Calculated properties

Calculations on a free-standing (010) film of 6 cation layers cut from polar orthorhombic (Pca21) HfO2 (polar axis c, at -1.5% biaxial strain, bare) with LDA on r²SCAN+rVV10 geometries (remark: not checked against measurements; it may have no barrier to the lower form; only metastable) yield an E_surf (mean of both faces, relative to the equally strained crystal) of 2.4 J/m², an energy with respect to strain-free monoclinic bulk (P21/c) of 683.0 meV per cation and an absolute difference in E_vac between the top and bottom surfaces of 0.00 eV.
With PBEsol on r²SCAN+rVV10 geometries, we obtain for a slab model of the tetragonal Hf0.5Zr0.5O2 (112) surface (P42/nmc, free-standing, 8 cation layers) (indexed with a = 3.6 Å, b = 3.6 Å, c = 5.2 Å, Hf and Zr on alternating planes, each surface with 1 × (2 F in place of one O) per 37 Å²) (remark: not checked against measurements; it may have no barrier to the lower form; only metastable) an E_surf (mean of both faces, relative to the crystal and free HF and H2O at 0 K) of 0.3 J/m², an excess energy over the bulk monoclinic (P21/c) polymorph and free HF and H2O molecules at 0 K of 193.0 meV per cation and an absolute difference in E_vac between the top and bottom surfaces of 0.20 eV.
Calculations on the (335) surface of Ni (Fm-3m) (unreconstructed, vicinal to (111)) with LDA on rescaled PBEsol geometries (remark: not checked against measurements) yield an E_surf of 2.8 J/m². In experiments on Ni (Fm-3m), the mean surface energy is 2.28 J/m² (solid-vapor surface).
With GGA-PBEsol, we obtain for the (3 -1 1) free surface of platinum (Fm-3m, #225) (unreconstructed (100) vicinal) (remark: not checked against measurements) an E_surf of 2.2 J/m².
With one-shot HSE06 on r²SCAN+rVV10 orbitals and geometries, we obtain for an unsupported 2-cation-layer slab model of the rutile (P42/mnm) SnO2 (110) surface (clean surface) (remark: not checked against measurements) an E_surf (mean of both faces) of 1.1 J/m² and an excess energy over the rutile-type (P42/mnm) bulk crystal of 728.9 meV per cation.
With one-shot HSE06 on r²SCAN+rVV10 orbitals and geometries, we obtain for a free-standing (101) film of 6 cation layers cut from rutile (P42/mnm) GeO2 (2×1 cell, with 2 HF taken up on each face per 46 Å² cell) (remark: not checked against measurements) an E_surf (mean of both faces, relative to the crystal and free HF at 0 K) of 0.4 J/m², an E_rel (refs. bulk P42/mnm rutile and free HF, 0 K) of 103.7 meV per cation and an adsorption energy per HF relative to the bare film (negative if favorable) of -1.694 eV.